Q: What does r2SCAN meta-GGA give for interstitial hydrogen (H(i)) in Fe10Si6B (space group P-31m) (remark: in a cell of 34 atoms)?
A: The E_b of one added H atom is -0.30 eV and the relaxation volume Ω_rel of an interstitial hydrogen atom is -0.2 Å³.

Task: estimate the RPBE result for LiNi4CrO6 (131) (space group C2/m).
Answer: ΔE_H (RPBE) 0.25 eV

Task: estimate the r2SCAN meta-GGA result for the (010) facet of Lu12Zr10O34(BO4)(PO4) (space group Cm) (remark: perhaps lowered by a distortion).
Answer: specific surface energy 1.1 J/m2

Q: What does r2SCAN meta-GGA give for Ti2WC2N (space group P63/mmc)?
A: The V/N is 10 Å^3/atom.